First-principles data

Q: What does DFT-r2SCAN give for a randomly mixed alloy of ZnSi0.875Sn0.125P2 (I-42d)?
A: The mean Sn–P NN distance is 2.47 Å and the mean Si–P NN distance is 2.26 Å.

Q: What does DFT-r2SCAN give for a randomly mixed alloy of Ba2YRu0.25Ir0.75O6 (Fm-3m)?
A: The mean Ru–O NN distance is 1.96 Å and the mean Ir–O NN distance is 1.97 Å.

Q: What does DFT-r2SCAN give for a randomly mixed alloy of Ta2B0.75Co0.25 (I4/mcm)?
A: The mean Ta–B NN distance is 2.50 Å, the mean Ta–Co NN distance is 2.56 Å, the average NN distance d(B–B) is 2.55 Å, the mean B–Co NN distance is 2.29 Å and the average NN distance d(Co–Co) is 2.40 Å.

Q: What does DFT-r2SCAN give for a randomly mixed alloy of Ru0.067Y0.933N (Fm-3m)?
A: The mean Y–N NN distance is 2.43 Å and the mean Ru–N NN distance is 2.34 Å.

Task: estimate the DFT-r2SCAN result for a randomly mixed alloy of GdNb0.625Ta0.375O4 (C2/c).
Answer: mean Ta–O NN distance 1.90 Å and mean Nb–O NN distance 1.89 Å

Task: estimate the r2SCAN+U result for a randomly mixed alloy of YAl0.375Ti0.625O3 (Pnma).
Answer: mean Ti–O NN distance 2.04 Å and mean Al–O NN distance 1.94 Å

Q: What does DFT-r2SCAN give for a randomly mixed alloy of ScPd2Sn0.5Al0.5 (Fm-3m)?
A: The mean Pd–Sn NN distance is 2.86 Å and the mean Pd–Al NN distance is 2.73 Å.

Task: estimate the r2SCAN+rVV10 result for a randomly mixed alloy of Co0.048Hf0.952S2 (P-3m1).
Answer: mean Hf–S NN distance 2.54 Å and mean Co–S NN distance 2.36 Å

Q: What does DFT-r2SCAN give for a randomly mixed alloy of Bi0.25Lu0.75VO4 (I41/a)?
A: The mean Lu–O NN distance is 2.33 Å and the mean Bi–O NN distance is 2.42 Å.

Task: estimate the r2SCAN+rVV10 result for a randomly mixed alloy of Sb1.8As0.2Te3 (R-3m).
Answer: mean As–Te NN distance 2.96 Å and mean Sb–Te NN distance 3.08 Å

Q: What does DFT-r2SCAN give for a randomly mixed alloy of Rh1.5Ga0.5O3 (R-3c)?
A: The mean Ga–O NN distance is 2.01 Å and the mean Rh–O NN distance is 2.05 Å.

Task: estimate the DFT-r2SCAN result for a randomly mixed alloy of BaSn0.905Zr0.095O3 (Pm-3m).
Answer: mean Zr–O NN distance 2.09 Å and mean Sn–O NN distance 2.07 Å

Task: estimate the DFT-r2SCAN result for a randomly mixed alloy of MnIr0.25Al0.75 (P4/mmm).
Answer: mean Mn–Al NN distance 2.69 Å, mean Mn–Ir NN distance 2.70 Å, average NN distance d(Al–Al) 2.80 Å, mean Al–Ir NN distance 2.70 Å and average NN distance d(Ir–Ir) 2.84 Å

Q: What does r2SCAN+rVV10 give for a randomly mixed alloy of PtS0.229Se1.771 (P-3m1)?
A: The mean Pt–Se NN distance is 2.51 Å and the mean Pt–S NN distance is 2.41 Å.

Q: What does DFT-r2SCAN give for a random alloy of Al3.733Y0.267C3 (R-3m) (remark: The semilocal gap was 0.06 eV narrower at other k-points than at the end members' valleys, so the gap is too wide by about that)?
A: The mean Al–C NN distance is 2.08 Å and the mean Y–C NN distance is 2.30 Å.

Q: What does DFT-r2SCAN give for a randomly mixed alloy of YMgIn0.762Al0.238 (P-62m)?
A: The mean Y–Al NN distance is 3.19 Å, the mean Y–In NN distance is 3.22 Å, the mean Mg–Al NN distance is 2.89 Å and the mean Mg–In NN distance is 2.93 Å.

Q: What does r2SCAN+U give for a randomly mixed alloy of SrNb0.5V0.5O3 (Pm-3m)?
A: The mean V–O NN distance is 2.01 Å and the mean Nb–O NN distance is 1.99 Å.

Task: estimate the DFT-r2SCAN result for a random alloy of BiV0.5As0.5O4 (I41/a).
Answer: mean V–O NN distance 1.72 Å and mean As–O NN distance 1.70 Å

Task: estimate the r2SCAN+rVV10 result for a randomly mixed alloy of V0.125Pb0.875O (P4/nmm).
Answer: mean Pb–O NN distance 2.32 Å and mean V–O NN distance 1.99 Å

Task: estimate the DFT-r2SCAN result for a randomly mixed alloy of SrRuSbO6 (P-31m).
Answer: mean Ru–O NN distance 1.95 Å and mean Sb–O NN distance 1.99 Å

Q: What does DFT-r2SCAN give for a random alloy of Ga1.75As0.25O3 (C2/m)?
A: The mean Ga–O NN distance is 1.95 Å and the mean As–O NN distance is 2.08 Å.

Q: What does r2SCAN+U give for a randomly mixed alloy of Al0.75V1.25O3 (C2/c)?
A: The mean V–O NN distance is 2.02 Å and the mean Al–O NN distance is 1.94 Å.

Task: estimate the DFT-r2SCAN result for a randomly mixed alloy of AgAl0.633In0.367O2 (R-3m).
Answer: mean In–O NN distance 2.15 Å and mean Al–O NN distance 1.94 Å

Task: estimate the r2SCAN+rVV10 result for a randomly mixed alloy of Zn0.25Mg0.75Te (P63mc).
Answer: mean Mg–Te NN distance 2.78 Å and mean Zn–Te NN distance 2.66 Å